First-principles data

KAlH₄P₄O₁₄ (space group P-1, no. 2) | r2SCAN+rVV10 | electron effective mass parallel to the layers: 0.52 m₀ | n-type DOS effective mass: 0.52 m₀ | effective density of states in the conduction band at 300 K: 9.5e+18 cm^-3 | energy difference between the first and second conduction bands: 1.89 eV | hole effective mass mh*: 4.3 m₀ | hole mass mh along the layers: 5.1 m₀
MnRhSe₄ (space group P2/m, no. 10) | r2SCAN+rVV10 | avg. Bader charge (Mn): 1.12 e | avg. Bader charge (Rh): 0.33 e | avg. Bader charge (Se): -0.36 e
KYPdCl6 (space group P312) | r2SCAN+rVV10 shifted to the HSE06 gap | long-wavelength limit of the optical refractive index n∞: 1.77 | clamped-ion dielectric permittivity ε(∞): 3.12 | n at 589 nm: 1.82 | static electronic birefringence: 0.027 | birefringence value (Δn) at λ = 589 nm: 0.031 | Abbe number Vd: 18
LaFeSn (space group P4/nmm, no. 129) | DFT-r2SCAN | DOS at EF with SOC: 0.52 per eV per atom
Nd(NO3)(SO4)·3H2O (space group P21/m) | r2SCAN+rVV10 shifted to the HSE06 gap (remark: 4f levels left out) | direct absorption onset at α = 1 μm⁻¹: 5.62 eV | calculated absorption onset relative to the band gap: 0.34 eV | direct absorption onset at α = 10 μm⁻¹: 6.47 eV | α_direct at λ = 589 nm: 0.00 per μm | maximum theoretical PV efficiency for a 0.5-micrometer-thick absorber (direct absorption only): 0.0 %
NaMo₂O₂(PO₄)(P₂O₇) (space group P-1, no. 2) | r2SCAN+U | Mo 4d orbital occupancy per atom: 3.5 | Mo 4d-band center vs. VBM (occupied states): -4.40 eV | P 3p orbital occupancy per atom: 1.1 | P 3p-band center vs. VBM (occupied states): -6.17 eV | O 2p orbital occupancy per atom: 4.9 | O 2p-band center vs. VBM (occupied states): -3.79 eV
BaCaCuSi₃ (space group Fmmm, no. 69) | DFT-r2SCAN | atomic volume: 22.9 Å³/atom
CsInNpCl₆ (space group P312, no. 149) | r2SCAN+U | calculated Eg^dir: 1.60 eV | calculated band gap including spin-orbit coupling: 1.51 eV
La₆Rh₂IrN (space group R3, no. 146) | DFT-r2SCAN | reflectance at a wavelength of 450 nm: 44 % | reflectance at a wavelength of 550 nm: 45 % | reflectance at a wavelength of 633 nm: 45 % | reflectance at a wavelength of 650 nm: 45 %
Cs₂B₁₂Br₁₂ (space group R-3, no. 148) | r2SCAN+rVV10 | calculated Eg^dir: 3.23 eV
Cs₂CaP₂O₆ (space group R-3m, no. 166) | DFT-r2SCAN | n-type DOS effective mass: 0.77 m₀ | effective density of states in the conduction band at 300 K: 1.7e+19 cm^-3 | energy difference between the first and second conduction bands: 0.11 eV | hole effective mass mh*: 1.6 m₀ | hole DOS mass mdh: 1.8 m₀ | effective DOS Nv (T = 300 K): 5.9e+19 cm^-3
Ba₃InN (space group C2/m, no. 12) | r2SCAN+rVV10 | net spin moment: 0.00 μ_B/atom